Simulation summary

Cr-doped wurtzite AlN with Cr on 16.7% of cation sites, zero stress, single Al₄₀Cr₈N₄₈ SQS, lowest-energy unconstrained switching path found, 48 f.u. reversed
functional: HSE06 on r²SCAN+rVV10 geometries
remark: an electronic state is unsure
calculated VBM–CBM gap (at the transition state): 1.47 eV

parallel-stacked HfSe₂ (top)/ZrSe₂ (bottom) bilayer in the AbC BcA configuration, stacking notation starts at the bottom, capitals mark anions, common in-plane lattice imposed on the layers
functional: DFT (LDA)
remark: not checked against measurements; rough, as the gap is nearly or fully closed
calculated VBM–CBM gap: 0.08 eV

polar orthorhombic (Pca21) ZrO₂ with Y on 6.25% of the cation sites and compensating vacancies on 1.56% of the O sites, (001) growth plane, -3% biaxial strain, disorder represented by a single quasi-random Zr₃₀Y₂O₆₃ supercell
functional: HSE06 on r²SCAN+rVV10 geometries
remark: not checked against measurements
calculated VBM–CBM gap (counting any defect levels): 4.84 eV

tetragonal polymorph of HfO₂ (P42/nmc), epitaxial constraint: polar phase (001), biaxial strain -3%, orientation chosen by lowest energy for this phase
functional: DFT (LDA)
remark: not checked against measurements
calculated VBM–CBM gap: 4.34 eV

wurtzite GaN doped with 33.3% Sc on the cation sites, with the dopants aligned in continuous columns along the c axis, relaxed lattice, Ga₃₂Sc₁₆N₄₈ simulation cell
functional: DFT-PBEsol
remark: the same calculation in HSE06 missed its lab check
calculated VBM–CBM gap (counting any defect levels): 2.54 eV

antipolar orthorhombic (Pbca) HfO2 with Al on 12.5% of the cation sites and Nb on 12.5% of the cation sites, stress-free, one quasi-random Hf24Al4Nb4O64 cell
functional: HSE06 on r²SCAN+rVV10 geometries
remark: not checked against measurements
calculated VBM–CBM gap (counting any defect levels): 4.39 eV

h-BN-like GaN with 50% Sc substitution on the cation sublattice, layers constrained to be planar, epitaxially strained to the (0001) plane of the wurtzite phase at +2% biaxial strain, single Ga₂₄Sc₂₄N₄₈ SQS
functional: DFT (LDA)
remark: the same calculation in HSE06 missed its lab check
calculated VBM–CBM gap (counting any defect levels): 1.27 eV

tetragonal (P42/nmc) ZrO2 with Ta on 6.25% of the cation sites and N on 3.12% of the anion sites, stress-free, one quasi-random Zr30Ta2O62N2 cell
functional: DFT-HSE06
remark: not checked against measurements
calculated VBM–CBM gap (counting any defect levels): 5.22 eV

wurtzite GaN with In on 16.7% of the cation sites, stress-free, one quasi-random Ga40In8N48 cell, lowest unconstrained path found for polarization reversal in 48 formula units
functional: HSE06 on r²SCAN+rVV10 geometries
calculated VBM–CBM gap (at the transition state): 2.54 eV

anatase-phase TiO₂ in which 1 Dy and 1 Ta replace Ti atoms in a cell of 8 formula units, space group P1, fully optimized lattice, most stable atomic arrangement found
functional: DD-PBE0 on r²SCAN+rVV10 geometries
remark: not checked against measurements; 4f levels left out
calculated VBM–CBM gap: 3.67 eV

AlN in the flat-layer P6_3/mmc-type hexagonal structure (planarity imposed), with Mg on 16.7% and Si on 16.7% of cation sites, fully relaxed Al₃₂Mg₈Si₈N₄₈ supercell, one special quasi-random structure
functional: DFT-PBEsol
remark: the same calculation in HSE06 missed its lab check
calculated VBM–CBM gap (counting any defect levels): 2.77 eV

monoclinic (P21/c) HfO2 with Y on 6.25% of the cation sites and F on 3.12% of the anion sites, stress-free, one quasi-random Hf30Y2O62F2 cell
functional: DFT-HSE06
remark: not checked against measurements
calculated VBM–CBM gap (counting any defect levels): 5.82 eV

polar orthorhombic (Pca21) Hf0.5Zr0.5O2 with Ta on 6.25% of the cation sites and N on 3.12% of the anion sites, stress-free, one quasi-random Hf15Zr15Ta2O62N2 cell, lowest unconstrained path found for polarization reversal in 32 formula units
functional: HSE06 on r²SCAN+rVV10 geometries
calculated VBM–CBM gap (at the transition state): 5.17 eV

tetragonal P42/nmc HfO₂ with Si and Ti substituting 3.12% and 3.12% of the cations, respectively, fully relaxed Hf₃₀SiTiO₆₄ supercell, one special quasi-random structure
functional: DFT (LDA)
remark: not checked against measurements; the tetragonal cell is distorted, and is tetragonal only on average
calculated VBM–CBM gap (counting any defect levels): 3.30 eV

Y/Ta co-substituted Pca2₁ Hf₀.₅Zr₀.₅O₂ (Y on 3.12% of cation sites, Ta on 3.12% of cation sites), zero external stress, one special quasi-random Hf₁₅Zr₁₅YTaO₆₄ cell, domain-wall-free switching with interchange of the spacer and polar layers
functional: HSE06 on r²SCAN+rVV10 geometries
remark: another path to the same state is lower
calculated VBM–CBM gap (at the transition state): 5.78 eV

anti-aligned HfS₂-on-ZrS₂ bilayer in the AbC BaC registry, stacking notation starts at the bottom, capitals mark anions, common in-plane lattice imposed on the layers
functional: DFT (LDA)
remark: not checked against measurements
calculated VBM–CBM gap: 0.79 eV

La/Nb co-substituted Pca2₁ HfO₂ (La on 3.12% of cation sites, Nb on 3.12% of cation sites), no applied stress, one quasirandom Hf₃₀LaNbO₆₄ supercell, single-domain homogeneous reversal, Pbcm-mediated, O crossing from one side of the cation planes to the other
functional: HSE06 on r²SCAN+rVV10 geometries
calculated VBM–CBM gap (at the transition state): 4.75 eV

RP Sr₂TiO₄, I4/mmm phase under (001) epitaxial strain to match SrVO₃
functional: HSE06 on r²SCAN+rVV10 geometries
remark: not checked against measurements
calculated VBM–CBM gap: 3.65 eV

rock salt AlN with Mg on 12.5% of the cation sites and Mo on 4.17% of the cation sites, stress-free, one quasi-random Al40Mg6Mo2N48 cell
functional: r²SCAN+rVV10
remark: the same calculation in HSE06 missed its lab check
calculated VBM–CBM gap (counting any defect levels): 0.85 eV

rock-salt MgO supercell with 1 of its 16 Mg atoms replaced by Be, Cm phase under +2% (001) epitaxial strain
functional: HSE06 on r²SCAN+rVV10 geometries
remark: not checked against measurements
calculated VBM–CBM gap: 6.23 eV

Ga-doped monoclinic Hf₀.₅Zr₀.₅O₂ (P21/c) with Ga on 12.5% of cation sites and charge-compensating vacancies on 3.12% of O sites, polar-phase (001) in-plane lattice, ε∥ = -2%, this phase in its lowest-energy epitaxial orientation, single quasirandom Hf₁₄Zr₁₄Ga₄O₆₂ supercell
functional: HSE06 on r²SCAN+rVV10 geometries
remark: not checked against measurements
calculated VBM–CBM gap (counting any defect levels): 5.37 eV

polar orthorhombic (Pca21) ZrO₂ with Gd on 6.25% of the cation sites and compensating vacancies on 1.56% of the O sites, no applied stress, one quasirandom Zr₃₀Gd₂O₆₃ supercell, single-domain homogeneous reversal, Pbcm-mediated, O crossing from one side of the cation planes to the other
functional: HSE06 on r²SCAN+rVV10 geometries
remark: 4f levels left out
calculated VBM–CBM gap (at the transition state): 4.63 eV

polar orthorhombic (Pca21) ZrO₂ with Mn on 9.38% of the cation sites and compensating vacancies on 4.69% of the O sites, fully relaxed Zr₂₉Mn₃O₆₁ supercell, one special quasi-random structure
functional: DFT-PBEsol
remark: not checked against measurements; a more distorted form of the stress-free polar phase is lower
calculated VBM–CBM gap (counting any defect levels): 1.21 eV

rutile-structured TiO₂ with 2 gallium substituted for titanium and 1 missing oxygen atom per 8 formula units, lowest-energy config. found, stress = 0, SG Cm
functional: DFT (LDA)
remark: not checked against measurements
calculated VBM–CBM gap: 2.03 eV